HSE06 on r²SCAN geometries predicts that an O atom (bonded to 2 In and 1 Ga; 2.84 Å from the defect) at an O vacancy holding one H (charge +1; as H on metal; the missing O was bonded to 1 In and 3 Ga; nearest metals Ga at 2.0 Å, In at 2.3 Å, Ga at 2.4 Å, Ga at 2.9 Å and In at 3.6 Å) in amorphous In-Ga-O with In:Ga = 1:5 (remark: such values missed their lab check; a learned potential made the glass) has a C_Q (e²qQ/h) of ¹⁷O of 5.18 MHz.

DFT-HSE06 predicts that vanadium in an interstitial position in diamond cubic elemental silicon (charge +2, spin 3/2, about Td symmetry, nucleus: Si with 4 Si at 2.34 to 2.42 Å and 1 V at 2.48 Å, 2.48 Å from the atom with the most spin, mean of 4 alike) has a N↑ − N↓ in the atom's Voronoi cell of 0.016 electrons, a s-orbital spin population in the atom's PAW sphere of -0.006 electrons, a p contribution to the site's PAW-sphere spin magnetisation of -0.017 electrons and a Nd↑ − Nd↓ in the atom's PAW sphere of 0.011 electrons.

optB88-vdW//rev-vdW-DF2 predicts that the reaction Al(N(CH3)2)2(EtCp)* → Al(N(CH3)2)(EtCp)* + N(CH3)2* on Al/Co-terminated CoAl(110) (remark: this method puts whole depositions too far uphill) has a reaction energy at infinite separation of the adsorbed species of 0.08 eV.

HSE06 on r²SCAN geometries gives an Cu atom inserted into amorphous Si3N4 (Fermi energy at midgap) (remark: not checked against measurements; a learned potential made the glass; the guest binds to a flaw of the glass in some cells) a stable charge state q of 1 e.

DFT-r2SCAN gives the Pd3Si-terminated Fe2P-type Pd2Si(0001) / 7 atomic planes of N-terminated rock-salt TiN(111) / Pd3Si-terminated Fe2P-type Pd2Si(0001) junction (layers given from bottom to top, coincidence supercell of 3:13:3 surface cells, strain ≤ 2.6%, close-packed directions rotated by 7° then 7° from one crystal to the next, leads in twin orientation) (remark: an idealized interface) an interfacial separation between TiN and the overlying Pd2Si of 1.81 Å, a shortest interfacial N-Si distance, TiN to top Pd2Si of 1.75 Å, a shortest interfacial N-Pd distance, TiN to top Pd2Si of 2.07 Å, a shortest interfacial Ti-Si distance, TiN to top Pd2Si of 2.72 Å and a shortest interfacial Ti-Pd distance, TiN to top Pd2Si of 2.83 Å.

RPBE//rev-vdW-DF2 gives the reaction Rh(Me-amd)(CO)2(g) → Rh(s) + CH3NC(CH3)NCH2(g) + 2 CO(g) + 1/2 H2(g) (Me-amd: N,N'-dimethylacetamidinate) (remark: this method missed its lab check, putting depositions too far uphill) a ZPE-uncorrected reaction energy (electronic energies only) of 2.40 eV, a ΔrG at 200 °C, pi = 1 bar for every gas of 0.48 eV, a ΔrG at 300 °C, pi = 1 bar for every gas of 0.14 eV and a ΔrG at 400 °C, pi = 1 bar for every gas of -0.20 eV.

DFT-r2SCAN predicts that rhodium on the aluminum site (RhAl) in sapphire (aluminum(III) oxide) (most stable configuration of each charge state) (remark: not checked against measurements) has a relaxation volume of the defect with charge 0 of 5.7 Å3, a rate of change of formation energy with (001) in-plane biaxial tensile strain at charge 0 of -148 meV/% and a strain derivative of the defect formation energy under uniaxial tension along [100], charge state 0 of -52 meV/%.

r²SCAN+rVV10 gives tetragonal (P42/nmc) Hf0.5Zr0.5O2 with W on 6.25% of the cation sites and compensating vacancies on 3.12% of the cation sites (stress-free, one quasi-random Zr15Hf14W2O64 cell) (remark: the tetragonal cell is distorted, and is tetragonal only on average) a cell volume normalised by the number of cation sites of 33.56 Å3.

rev-vdW-DF2 with HSE06 band edges gives manganese in an interstitial position (Mn(i)) in wurtzite zinc monoxide [P63mc, hexagonal] (using elemental reference phases for the atomic chemical potentials) (remark: a lower state may be missing; not checked against measurements) an energy of defect formation with the Fermi level at the gap centre of 0.95 eV and a ground-state defect charge for EF − EV = Eg/2 of 2 e.

rev-vdW-DF2 gives the reaction Ru(chd)* + O* → Ru(cyclo[CH2CHCHCHCHCH])* + OH* on Ru(10-11) (chd: 1,3-cyclohexadiene) (remark: this method puts whole depositions too far uphill) a reaction energy at infinite separation of the adsorbed species of -0.07 eV.

r²SCAN+rVV10 with PBEsol's Born charges and ε∞ predicts that rutile TiO2 with 2 Al for Ti and 1 O vacancy in 16 formula units (lowest arrangement found, (101) film clamped to the lattice of MoO2, space group P1, the ideal rutile cell's axes, single domain at 0 K and fixed strain) (remark: this method missed its lab check; the rutile cell can't hold a distortion that may lower it; for one orientation of the dopants; seems to include a switch that may be irreversible; the cell is polar, so this may be a frozen ferroelectric's response; r2SCAN+rVV10 missed a lab check of how strain shifts anatase's soft mode; undoped rutile TiO2 comes out much too soft) has an electric-field-induced polarisation at 1 MV/cm along the softer of the two film-normal directions of 18.29 μC/cm2 and a stored energy density at an out-of-plane field of 1 MV/cm in the softer direction of 7.10 J/cm³.

r²SCAN-D4/SMD//B3LYP-D4 with no outer waters gives the aqueous conversion of [ZrF3(OH)(H2O)4] (dodecahedral, singlet) to [ZrF3(OH)(H2O)2] (octahedral, singlet) (balanced by liquid water) (remark: not checked against measurements) a standard Gibbs energy change at 25 °C of -24.2 kJ mol⁻¹.

DFT-r2SCAN gives titanium on the silicon site paired with hydrogen in an interstitial position (Ti(Si)–H(i)) in beta-trisilicon tetranitride (charge state 0, Cs symmetry) a H-N bond distance at the defect site of 1.030 Å and a net integrated spin magnetization of 1 Bohr magnetons.

ωB97M-V//r²SCAN+rVV10 gives the reaction O-H* + Hf(NMe2)4 → O-Hf(NMe2)3* + HNMe2 (Hf(NMe2)4 = tetrakis(dimethylamido)hafnium) at a full inhibitor layer of bis(dimethylamino)dimethylsilane (bound by SiMe2(NMe2)2 + H* → SiC4H12N* + C2H7N; 2.1 per nm²) on a-SiO2 (4.1 OH/nm²) (1.45 nm² of surface per supercell) (remark: not checked against measurements; one patch of a glass that a learned potential made; the slab has a lower form) an ETS relative to the separated reactants of -0.39 eV, an activation energy from the adsorbed state of 0.45 eV, a reaction energy with the products still adsorbed, referenced to the separated reactants of -1.63 eV and a ΔE_rxn (separated reactants → separated products) of -0.98 eV.

HSE06-D3(BJ)//r²SCAN+rVV10 predicts that the reaction Hf* + TMEDA(g) → Hf(TMEDA)* (TMEDA = tetramethylethylenediamine) at a top Hf atom (originally bonded to 6 F) on HfF4(100) (1.52 nm² cell) (remark: not checked against measurements) has a ΔE of ligand uptake of -1.66 eV.

harmonic transition-state theory on RPBE//rev-vdW-DF2 gives the H loss step SiH2N(C(CH3)(NCH3))(CH3)* → SiHN(C(CH3)(NCH3))(CH3)* + H* on the Si-terminated RhSi(011) slab (MnP prototype, cell axes b < a < c) a 200 °C forward rate constant, log10(k/s⁻¹) of 11.2, a 300 °C forward rate constant, log10(k/s⁻¹) of 11.6, a 400 °C forward rate constant, log10(k/s⁻¹) of 11.8 and a log10 of the reverse rate coefficient in s⁻¹ per surface site at 300 °C, for unit coverages of the reacting species of 10.5.

rev-vdW-DF2 with HSE06 band edges predicts that cadmium on the germanium site (CdGe) in rhombohedral germanium(II) telluride (using elemental reference phases for the atomic chemical potentials) (remark: not checked against measurements) has an energy of defect formation with the Fermi level at the gap centre of -0.19 eV and a ground-state defect charge for EF − EV = Eg/2 of 0.00 e.

r²SCAN with semicore states predicts that an O atom (bonded to 4 Zn at 2.01 to 2.10 Å) in amorphous In-Zn-O with In:Zn = 1:3 (quenched, defect-free, sample ID 4) (remark: such values missed their lab check; a learned potential made the glass; the sign means little, as η is near 1) has a C_Q (e²qQ/h) of ¹⁷O of 2.26 MHz.

DFT-HSE06 gives an oxygen vacancy (V_O) in the vicinity of the β-Ga2O3(-201)/amorphous Al2O3 interface (site in the amorphous Al2O3 film, 1.9 Å off interface 2, CN = 3 (Al)) (remark: one site in one model; this method missed its lab check) a 27Al isotropic hyperfine interaction at the main spin-bearing atom, charge state +1 of 608.3 MHz.

PBEsol on r²SCAN geometries predicts that interstitial He at the intrinsic stacking fault on (111) in ZnTe [F-43m] (charge 0) (remark: not checked against measurements) has a minimum segregation energy over the fault sites (E_seg < 0 when bound) of -0.099 eV.

transition-state theory on r²SCAN+rVV10 predicts that the reaction Ru(tmm)(CO)3 → C7H5O3Ru* + H* (by C-H scission; Ru(tmm)(CO)3 = tricarbonyl(trimethylenemethane)ruthenium) at a full inhibitor layer of butanal (bound by butanal → C4H7O* + ½ H2; 4.0 per nm²) on bare (110) face of tungsten (1.48 nm² surface unit cell, gas-phase pressure of 10 Pa) (remark: not checked against measurements; an unconfirmed saddle; the inhibitors move aside, over an unknown barrier; with estimated vibrations) has a log10 of the prefactor of the reaction from the adsorbed state in s⁻¹ at 250 °C of 10.3 and a log k (base 10, k in s⁻¹) for the surface reaction from the adsorbed state at 250 °C of -7.0.

RPBE on r²SCAN geometries gives lithium diffusion via vacancies in tetragonal copper dialuminide (CuAl2) [I4/mcm, tetragonal] (substitutional on the Al site, paired with V_Al) (remark: not checked against measurements; an upper bound; activation energies built on it missed their lab check) an activation energy for migration within the (110) plane of 1.00 eV, an upper bound on the migration barrier for three-dimensional diffusion of 1.31 eV and a highest transition-state energy among the impurity hops, referenced to the ground-state impurity–vacancy complex of 0.64 eV.

HSE06 on r²SCAN+rVV10 geometries predicts that rock salt AlN with Be on 12.5% of the cation sites and Si on 12.5% of the cation sites (stress-free, one quasi-random Al36Be6Si6N48 cell) (remark: not checked against measurements) has a valence band top measured from that of the wurtzite phase, using anion alignment of 0.27 eV and a conduction band edge position relative to the wurtzite conduction band edge, aligned at the anions of 0.50 eV.

DFT-PBEsol gives orthorhombic MoPt2 [Immm, orthorhombic] (r2SCAN-relaxed structure, a < b < c) (remark: the lattice has imaginary phonons at 295 K in one or more functionals) a G/A (ballistic) across (001) of 0.618 ×10¹⁵ S/m², a G/A (ballistic) across (100) of 1.24 ×10¹⁵ S/m², a G/A (ballistic) across (010) of 0.762 ×10¹⁵ S/m², a G/A (ballistic) across (110) of 1.10 ×10¹⁵ S/m², a G/A (ballistic) across (101) of 1.19 ×10¹⁵ S/m² and a G/A (ballistic) across (011) of 0.734 ×10¹⁵ S/m².